| Formula | Case | Functional | Remark | O 1s binding energy shift in the initial-state approximation, relative to the O mean in the pristine film [eV] | O 1s binding energy shift in the initial-state approximation, relative to the same atom without the defect [eV] |
|---|---|---|---|---|---|
| non-crystalline InGaZnO4 | O atom (bonded to 1 In and 2 Ga; 2.38 Å from the defect) at interstitial H (charge -1; as H on metal; nearest metals Zn at 1.7 Å, Ga at 1.7 Å, Ga at 3.1 Å, In at 3.4 Å and In at 3.4 Å) | r2SCAN | not checked against measurements; a learned potential made the glass; usually not the lowest form at this charge; includes a lasting rearrangement of the glass; without the cell's charged background, about 0.2 eV higher per unit of positive charge; with the core hole its sign may differ | -0.07 | -0.63 |